## SrZnAsF (space group P4/nmm)
HISS results
computed band gap: 1.8 eV

## TbTl3 (space group Pm-3m)
LDA results
remark: not the ground state
computed band gap: 0.0 eV